Simulation summary

According to HSE06, an argon interstitial defect in wurtzite beryllium oxide [P6$_{3}$mc] (remark: the carriers may be the host's own; a lower state may be missing; the host's gap may be too narrow; this method missed its lab check) has a (-2/0) level relative to the valence band maximum of 7.89 eV, a (-2/0) level's depth below the conduction band minimum of 1.67 eV, a (-4/-2) level relative to the valence band maximum of 9.15 eV and a (-4/-2) level's depth below the conduction band minimum of 0.42 eV. At the r2SCAN with HSE06 band edges level, boron on the zirconium site in orthorhombic perovskite lead zirconate [Pbam] (remark: a charge may not be stable; an unsure finite-size correction; the host's gap is unsure; the carriers probably lie mostly on the host's atoms; this method missed its lab check) shows a (-5/-1) level relative to the valence band maximum of 3.56 eV and a (-5/-1) level's depth below the conduction band minimum of 0.29 eV. At the HSE06 level, cadmium on the yttrium site in YAl$_{3}$N$_{4}$ [Cm] (ordered alloy) (remark: the host's gap may be too narrow; not checked against measurements) shows a (-1/0) level relative to the valence band maximum of 0.98 eV and a (-1/0) level's depth below the conduction band minimum of 2.75 eV. According to DD-RSH-CAM, interstitial Co in InAl3As4 [P-43m] (an ordered alloy) (remark: a lower state may be missing; less sure for a partly filled d or f shell; this method missed its lab check) has a (+1/+2) level relative to the valence band maximum of 0.97 eV and a (+1/+2) level's depth below the conduction band minimum of 1.28 eV. According to r2SCAN with HSE06 band edges + a hydrogenic model with r2SCAN's band mass, sulfur on the arsenic site in luzonite Ga$_{0.75}$Al$_{0.25}$As [P$\bar{4}$3m] (ordered alloy) (remark: this method missed its lab check) has a (0/+1) level relative to the valence band maximum of 1.66 eV and a (0/+1) level's depth below the conduction band minimum of 0.01 eV. Experiment gives GaSb (phase not stated) a defect level below the conduction band of 0.07 eV (for Se, 77 K, donor, electrical measurements). According to r2SCAN+rVV10 with HSE06 band edges, selenium on the antimony site in zinc-blende gallium antimonide (remark: an unsure finite-size correction; not converged with the cell's size; spin-orbit coupling matters here, and is left out; this method missed its lab check) has a (0/+1) level relative to the valence band maximum of 0.86 eV and a (0/+1) level's depth below the conduction band minimum of 0.02 eV. At the rev-vdW-DF2 level, free-standing 2H-MoSe$_{2}$ ML with Hf at one Mo site and an H atom adsorbed beside it (remark: the same atoms are lower as another defect; such values missed their lab check) shows a (-1/0) level relative to the valence band maximum of 0.50 eV, a (-1/0) level's depth below the conduction band minimum of 0.99 eV and a vacuum-referenced (0/-1) charge transition level of -5.03 eV. At the dielectric-dependent range-separated hybrid r2SCAN level, P on S's site in free-standing monolayer WS2 (2H) under 4% biaxial tension (remark: such values missed their lab check) shows a (-1/0) level relative to the valence band maximum of 0.86 eV, a (-1/0) level's depth below the conduction band minimum of 1.05 eV and a vacuum-referenced (0/-1) charge transition level of -5.31 eV. At the r2SCAN+rVV10 with HSE06 band edges level, Pt on Mg's site in MgZnSe2 [P-4m2] (an ordered alloy) (remark: spin-orbit coupling matters here, and is left out; less sure for a partly filled d or f shell; a charge may not be stable; the host's gap may be too narrow) shows a (+1/+2) level relative to the valence band maximum of 0.06 eV and a (+1/+2) level's depth below the conduction band minimum of 2.88 eV. According to DD-r2SCAN, Al on C's site in 4H-SiC [P63mc] (on the quasi-cubic site of C, net spin 1 μB at charge +4 and 2 μB at charge +3) (remark: it has rearranged away from the named sites; the spin is unsure) has a (+3/+4) level relative to the valence band maximum of 0.48 eV and a (+3/+4) level's depth below the conduction band minimum of 3.03 eV. At the HSE06 on r2SCAN geometries level, an extra silver atom in CH$_{2}$-bridged organosilicate glass (SiCOH) with a CH$_{2}$ bridge fraction of 0.25 (ensemble mean over amorphous models, lowest-energy site in each) (remark: not checked against measurements; the glass is a bond-switching model) shows a (0/+1) level relative to the valence band maximum of 3.63 eV and a (-1/0) level relative to the valence band maximum of 4.19 eV. At the HSE06 level, a pair made of lanthanum on the hafnium site and zirconium on the hafnium site in monoclinic hafnium oxide [P2$_{1}$/c] (N↑ − N↓ equivalent to 2 μB at q = +1 and 1 μB at q = 0) (remark: the host itself traps this carrier about as well) shows a (0/+1) level relative to the valence band maximum of 0.32 eV and a (0/+1) level's depth below the conduction band minimum of 5.39 eV. According to HSE06, a pair made of lithium on the gallium site and sulfur on the oxygen site in monoclinic gallium oxide (ground-state configuration in each charge state) (remark: its two charges lie on unlike sites or axes; not checked against measurements) has a (0/+2) level relative to the valence band maximum of 2.45 eV, a pressure coefficient of the (+2/0) transition level relative to the valence band maximum of -15 meV/GPa and a pressure coefficient of the depth of the (+2/0) charge transition level below the conduction band edge of 62 meV/GPa. At the r²SCAN level, Bi on Si's site next to Se on Si's site in diamond cubic Si [Fd-3m] (in its lowest form at each charge) shows a (0/+1) level relative to the valence band maximum of 0.64 eV, a pressure coefficient of the (+1/0) transition level relative to the valence band maximum of -6 meV/GPa and a pressure coefficient of the depth of the (+1/0) charge transition level below the conduction band edge of -12 meV/GPa. According to DD-RSH-CAM, a platinum interstitial defect in 1T-hafnium disulfide [P$\bar{3}$m1] (remark: a lower state may be missing; not converged with the cell's size; spin-orbit coupling matters here, and is left out; less sure for a partly filled d or f shell; this method missed its lab check) has a (+2/+3) level relative to the valence band maximum of 0.53 eV and a (+2/+3) level's depth below the conduction band minimum of 1.54 eV. At the r2SCAN with HSE06 band edges + a hydrogenic model with r2SCAN's band mass level, a copper interstitial defect in ordered In$_{0.25}$Al$_{0.75}$P [P$\bar{4}$3m] (ordered alloy) (remark: a lower state may be missing; less sure for a partly filled d or f shell; the host's gap may be too narrow) shows a (0/+1) level relative to the valence band maximum of 2.32 eV and a (0/+1) level's depth below the conduction band minimum of 0.08 eV. According to DD-r2SCAN, a pair made of gallium on the arsenic site and tellurium on the arsenic site in zinc-blende gallium arsenide [F$\bar{4}$3m] (ground-state configuration in each charge state) has a (-1/0) level relative to the valence band maximum of 0.53 eV, a pressure coefficient of the (0/-1) transition level relative to the valence band maximum of 4 meV/GPa and a pressure coefficient of the depth of the (0/-1) charge transition level below the conduction band edge of 110 meV/GPa. According to r2SCAN with HSE06 band edges, Ir on W's site in WO3 [P21/c] (remark: spin-orbit coupling matters here, and is left out; less sure for a partly filled d or f shell; a charge may not be stable; the host's gap is unsure) has a (+1/+2) level relative to the valence band maximum of 1.09 eV, a (+1/+2) level's depth below the conduction band minimum of 2.01 eV, a (0/+1) level relative to the valence band maximum of 1.11 eV and a (0/+1) level's depth below the conduction band minimum of 1.99 eV. At the DD-RSH-CAM level, cerium on the zinc site in ordered Mg$_{0.5}$Zn$_{0.5}$O [Pmc2$_{1}$] (ordered alloy) (remark: less sure for a partly filled d or f shell; the host's gap may be too wide; not checked against measurements) shows a (+1/+2) level relative to the valence band maximum of 3.10 eV and a (+1/+2) level's depth below the conduction band minimum of 2.64 eV. According to r2SCAN with HSE06 band edges, a tungsten interstitial defect in ordered Sc$_{0.125}$Al$_{0.875}$N [Cm] (ordered alloy) (remark: a lower state may be missing; spin-orbit coupling matters here, and is left out; less sure for a partly filled d or f shell; a charge may not be stable; the host's gap may be too narrow) has a (-1/0) level relative to the valence band maximum of 4.78 eV, a (-1/0) level's depth below the conduction band minimum of 0.56 eV, a (-2/-1) level relative to the valence band maximum of 4.79 eV and a (-2/-1) level's depth below the conduction band minimum of 0.55 eV. At the DD-RSH-CAM level, a tungsten interstitial defect in tetragonal barium titanate (remark: the perfect host is probably unstable at 0 K; a lower state may be missing; not converged with the cell's size; spin-orbit coupling matters here, and is left out; less sure for a partly filled d or f shell; the guest may have taken a host atom's site; this method missed its lab check) shows a (0/+2) level relative to the valence band maximum of 3.76 eV and a (0/+2) level's depth below the conduction band minimum of 0.56 eV. According to r²SCAN, osmium on the magnesium site in periclase (magnesium oxide) (N↑ − N↓ equivalent to 1 μB at q = +1 and 0 μB at q = 0) (remark: this method missed its lab check) has a (0/+1) level relative to the valence band maximum of 2.82 eV and a (0/+1) level's depth below the conduction band minimum of 2.87 eV. At the HSE06 level, rhenium on the aluminum site in α-alumina [R$\bar{3}$c] (N↑ − N↓ equivalent to 0 μB at q = +4 and 1 μB at q = +3) (remark: an unsure charge correction) shows a (+3/+4) level relative to the valence band maximum of 0.53 eV and a (+3/+4) level's depth below the conduction band minimum of 7.59 eV. According to G₀W₀@r2SCAN + r2SCAN relaxation energies, As on Zn's site in Zn4SeS3 [P-43m] (an ordered alloy) (remark: the host's gap may be too narrow; not converged with the cell's size; not checked against measurements) has a (0/+1) level relative to the valence band maximum of 2.18 eV and a (-1/0) level relative to the valence band maximum of 2.69 eV. At the HSE06 level, phosphorus on the oxygen site in Aurivillius-phase strontium bismuth tantalate [Cmc2$_{1}$] (lattice site of multiplicity 8 and Wyckoff letter b, bonded to 1 Ta, bond lengths averaging 1.89 Å) (remark: an unsure finite-size correction; the host's gap is unsure; not checked against measurements) shows a (-1/+7) level relative to the valence band maximum of 3.23 eV and a (-1/+7) level's depth below the conduction band minimum of 0.53 eV. At the HSE06 + a hydrogenic model with r2SCAN's band mass level, sulfur on the phosphorus site in ordered Ga$_{0.25}$Al$_{0.75}$P [P$\bar{4}$3m] (ordered alloy) (remark: this method missed its lab check) shows a (0/+1) level relative to the valence band maximum of 2.16 eV and a (0/+1) level's depth below the conduction band minimum of 0.15 eV. At the HSE06 level, an argon interstitial defect in ordered Hf$_{0.5}$Zr$_{0.5}$O$_{2}$ [Cmmm] (remark: the carriers may be the host's own; a lower state may be missing; the guest may have taken a host atom's site; the host's gap may be too narrow; this method missed its lab check) shows a (0/+2) level relative to the valence band maximum of 1.81 eV and a (0/+2) level's depth below the conduction band minimum of 3.55 eV. According to r2SCAN+rVV10 on r2SCAN geometries, an extra Be atom in organosilicate glass (SiCOH) with two methyl groups to three Si (mean over cells' lowest sites) (remark: not checked against measurements; the glass is a bond-switching model) has a (0/+2) level relative to the valence band maximum of 2.74 eV. According to r²SCAN, Y on La's site next to a vacancy of O in hexagonal La2O3 [P-3m1] (in its lowest form at each charge) (remark: not checked against measurements) has a (0/+1) level relative to the valence band maximum of 3.50 eV, a pressure coefficient of the (+1/0) transition level relative to the valence band maximum of 12 meV/GPa and a pressure coefficient of the depth of the (+1/0) charge transition level below the conduction band edge of -10 meV/GPa. According to r²SCAN, a pair made of beryllium on the aluminum site and calcium on the aluminum site in wurtzite aluminum nitride [P6$_{3}$mc] (ground-state configuration in each charge state) (remark: the pair may not be bound; its two charges lie on unlike sites or axes; not checked against measurements) has a (-2/-1) level relative to the valence band maximum of 1.58 eV, a pressure coefficient of the (-1/-2) transition level relative to the valence band maximum of 9 meV/GPa and a pressure coefficient of the depth of the (-1/-2) charge transition level below the conduction band edge of 33 meV/GPa. According to HSE06, a pair made of germanium on the silicon site and a sodium interstitial defect in α-quartz silica [P3$_{2}$21] (total spin moment of 1 μB in the 0 charge state and 0 μB in the -1 charge state, with a metastable structure in the 0 charge state) (remark: it has rearranged away from the named sites; one charge is never the lowest (negative U)) has a (-1/0) level relative to the valence band maximum of 4.01 eV and a (-1/0) level's depth below the conduction band minimum of 3.82 eV. According to HSE06, antimony on the zirconium site in monoclinic zirconia [P2$_{1}$/c] (N↑ − N↓ equivalent to 1 μB at q = 0 and 0 μB at q = -1) (remark: one charge is never the lowest (negative U)) has a (-1/0) level relative to the valence band maximum of 2.79 eV and a (-1/0) level's depth below the conduction band minimum of 2.50 eV.